Computed values

Compound, Space group, Functional, Remark, Formation energy per atom [eV atom⁻¹]
tetragonal TaTiZn, P4/nmm, HSE06 hybrid DFT, doubtful: it includes the strain energy of another functional's geometry, -0.05
MoAu2Cu, P4/mmm, r2SCAN meta-GGA, -, 0.14